Simulation summary

formula	case	method	¹⁴N Fermi contact hyperfine constant [MHz]	dipolar hyperfine coupling T of ¹⁴N (A∥ = A_iso + 2T) [MHz]	¹⁴N nuclear quadrupole coupling constant [MHz]	∫(ρ↑ − ρ↓) dV over the atom's Voronoi cell [electrons]
AlN	S_{N}-Zr_{Al} pair, charge +1, spin 1/2, about Cs symmetry, nucleus: N with 3 Al at 1.85 to 1.87 Å and 1 Zr at 2.13 Å, 2.13 Å from the atom with the most spin	PBEsol on HSE06 geometries	-1.06	2.21	-0.58	0.056